DFT-r2SCAN gives Sc₈NiRuPd₅Hg in P4/nmm a heat of formation of -0.7 eV atom⁻¹.
DFT-r2SCAN gives Mg4Ir7Ge6 in Im-3m a compression modulus of 177 GPa.
HSE06+D3 gives Ti₆PNS₁₃ in R3 a net magnetization of 0.0 μB/atom.
DFT-r2SCAN gives Ba₃NTe in Cmcm a calculated density of 4.94 g/cc, a formation energy with respect to competing phases of 71 meV atom⁻¹, a cohesive energy of 3.77 eV atom⁻¹ and a DOS at the Fermi level of 0.16 per eV per atom.
r²SCAN+U+rVV10 gives MnCrHfO₇ in P3̄1c (remark: the magnetic order is undecided) a largest local moment of 2.61 μB, a magnetization of 0.29 T and an energy by which FM order is favored over the best competing order of 0.0 meV per magnetic atom.
RPA, on RPBE's structures gives a (101̄0) slab of hexagonal MnAs (sites: 1) a RPA adsorption energy of H of 0.01 eV, a RPA adsorption energy of CO of 0.06 eV and an adsorption energy difference (H minus CO) in the random phase approximation of -0.05 eV.
r²SCAN+U gives MgV₃O₇ in Pnma a mean atomic volume of 12 A^3/atom.
DFT-HSE06 predicts that NaBa₃CaSiS₄ in I4̄ has a calculated minimum direct band gap of 2.23 eV and a calculated SOC-corrected band gap of 2.13 eV.
DFT-r2SCAN gives LiAgCuMg4In2AlS10 in C2 a net magnetization of 0.0 μB/atom.
DFT-HSE06 predicts that Li4Ba3Cu2Ge2SiS12 in C2 has a calculated Eg of 3.2 eV.
r²SCAN+rVV10 gives TeO2 in P2/c a ⟨γ⟩_Wulff of 0.30 J m-2, a particle flatness (Wulff model) of 1.18, an equilibrium crystal shape (ECS) elongation of 1.24 and a 5 nm particle formation energy of -1.018 eV atom⁻¹.
DFT-r2SCAN gives BaSc₈SnSb₄Te₅ in P2/m a surface energy for the energetically favored orientation and termination of 0.42 J m-2 and a work function Φ for the most stable facet and termination of 1.42 eV.
r²SCAN+rVV10, against HSE06's band edges gives H at an interstitial site in Zn₃BeTe₄ in I4̄2m a donor ionization energy of 1.90 eV, an acceptor ionization energy of 0.89 eV, a depth of the deepest CTL from the closest band edge of 0.89 eV and a formation energy of interstitial H⁺ with the Fermi level at the valence band maximum of 1.31 eV.
DFT-r2SCAN gives a (130) slab of TiNbCoNiSi₂ in Pmc2₁ (NSP calculation) a work function Φ of 4.4 eV.
DFT-r2SCAN gives Mg₄Au₂O₃ in P3̄m1 a net magnetization of 0.0 μB/atom.
DFT-r2SCAN predicts that BaCu₂O₄ in P4/mnc has a net magnetization of 0.0 μB/atom.
a learned potential, in random cells that it relaxed and DFT didn't gives LiMgScTeO₆ in P1 (pair: Mg Sc) an E_ord (MLIP energies, cells relaxed with the MLIP and not DFT) of 11 meV atom⁻¹.
DFT-HSE06 gives RbBaZrNbO₆ in P4/nmm a calculated Eg of 3.7 eV.
DFT-r2SCAN gives InAs₃O₆ in P2₁ a calculated density of 4.04 g/cc, a formation energy with respect to competing phases of 86 meV atom⁻¹ and a cohesive energy of 4.13 eV atom⁻¹.
DFT-r2SCAN gives the (107) surface of Co5Pt4 in I4/mmm a surface energy γ of 1.9 J m-2.
harmonic phonons (r²SCAN, with PBEsol+U's Born charges) predicts that CuMn₁₄Se₁₄At in I4̄ (element: At) has a r2SCAN wavenumber of the lowest Γ-point optical phonon (negative when imaginary) of 39 1/cm, a highest zone-centre mode frequency from r²SCAN, neglecting LO–TO splitting of 250 1/cm, a r2SCAN minimum phonon frequency ω_min over cell-doubling modes (< 0 if imaginary) of 32 1/cm, a frequency of the leading phonon instability in r²SCAN (negative, 0 if no mode is unstable) of 0 1/cm, a highest lattice vibrational frequency from the r2SCAN meta-GGA of 262 1/cm and a centre of gravity of the r²SCAN vibrational density of states of 145 1/cm.
RPBE gives the (201) surface of Fe2Pd5 in C2/c a DFT (RPBE) adsorption energy for O* of -0.05 eV.
DFT-r2SCAN predicts that a (101̄1) slab of Pt₄CuB₂ in P3̄m1 has a work function Φ of 5.1 eV.
G0W0 with spin-orbit coupling gives Sn₃SiO₅ in Cc a calculated Eg of 2.8 eV.